First-principles data

At the MS2 level, a (100) slab of ordered AlP$_{0.4}$As$_{0.2}$Sb$_{0.4}$ in Imm2, #44 (slab thickness = 6.1 Å) (remark: doubtful: it includes the strain energy of another functional's geometry) shows a surface energy σ of 0.85 J/m2.

According to DFT (PBEsol), a (010) slab of In$_{5}$N$_{2}$As$_{2}$Sb in Cm, #8 (slab thickness = 8.0 Å) has a surface energy σ of 0.47 J/m2.

At the HISS+SOC level, the (110) surface of TiPd2In in Fm-3m (4.5 Å film) (remark: doubtful: it includes the strain energy of another functional's geometry) shows a surface energy σ of 1.41 J/m2.

At the r2SCAN+SOC level, a (100) slab of Ta$_{2}$WTiC$_{4}$ in I-4m2, #119 (slab thickness = 6.6 Å) (remark: doubtful: it includes the strain energy of another functional's geometry) shows a surface energy σ of 1.59 J/m2.

At the DFT-LDA level, the (110) surface of CaScHf2N4 in Imma (11.4 Å film) (remark: doubtful: it includes the strain energy of another functional's geometry) shows a surface energy σ of 1.58 J/m2.

According to PET-OMat-S (machine-learned potential), a (100) slab of Mn$_{2}$Pd$_{6}$Ag in C2/m, #12 (slab thickness = 12.3 Å) (remark: not the ground state) has a surface energy σ of 1.57 J/m2.

According to r2SCAN+rVV10, a (110) slab of thortveitite-type cobalt pyroarsenate (slab thickness = 9.9 Å) has a surface energy σ of 0.62 J/m2.

At the DFT-LDA level, a (010) slab of calcium peroxide in C2/c, #15 (slab thickness = 8.9 Å) (remark: doubtful: it includes the strain energy of another functional's geometry) shows a surface energy σ of 1.51 J/m2.

According to DFT (PBEsol), a (110) slab of TiTaMo$_{3}$ in Fmm2, #42 (slab thickness = 10.4 Å) has a surface energy σ of 3.04 J/m2.

According to TM, a (100) slab of ordered Mg$_{0.4}$Cd$_{0.6}$Te in Imm2, #44 (slab thickness = 4.6 Å) (remark: doubtful: it includes the strain energy of another functional's geometry) has a surface energy σ of 0.30 J/m2.

At the r2SCAN meta-GGA level, a (100) slab of Y$_{2}$Co$_{2}$Ga in Cmmm, #65 (slab thickness = 3.7 Å) (remark: doubtful) shows a surface energy σ of 1.37 J/m2.

At the PET-OMat-S (machine-learned potential) level, the (10-10) surface of Fe3As in P63/mmc (4.3 Å film) shows a surface energy σ of 0.99 J/m2.